Crystal  Symmetry  Case  Functional  Remark  Result
HfPd5Al4  P4/mmm  -  PET-OMat-S (machine-learned potential)  -  isotropic shear modulus μ (Hill approximation) 42.44 GPa; VRH-averaged elastic modulus E 116.1 GPa; C$_{11}$ 165.3 GPa; C$_{12}$ 128.1 GPa; C$_{13}$ 137.9 GPa; C$_{33}$ 184.6 GPa
MnRu$_{2}$In$_{3}$  P4/mmm  -  LDA  -  net spin moment 0.50 μ_B/atom
VMn$_{2}$Si  P4/mmm  (001) in-plane biaxial strain of +1.5%  vdW-DF2  -  mean density of states in a window of roughly ±0.2 eV centred on E$_{F}$ 0.766 states/eV per atom; mean Fermi velocity ⟨v$_{F}$⟩ 2.251 10⁵ m/s; spin polarisation in the vicinity of the Fermi level -72.52 %; maximum site-projected spin moment 0.626 μ_B; MAE (positive for easy axis) -0.005 meV per atom; K$_{MCA}$ (> 0 for an easy axis) -0.067 MJ/m³
ordered Co$_{2}$Si$_{0.5}$Ge$_{0.5}$  Pmc2$_{1}$  -  HSE06  doubtful: the cell isn't fully relaxed  atomic volume 11.8 Å³ per atom